Calculations on S_Cu at the θ-CuAl2(001) (Al-terminated)/bilayer-graphene coincidence interface (one solute atom per 1.08 nm², matched at 3:20 surface cells, rotated by 15°, graphene strained by 3.5% and -0.4%) with r2SCAN+rVV10 (remark: not checked against measurements; an idealized interface, with no sites tried inside the graphene) yield a free-surface segregation energy from its most stable form, off the lattice sites beside an empty Cu site, in bulk CuAl2 (negative if bound) (solute on the CuAl2 fracture surface) of -2.10 eV.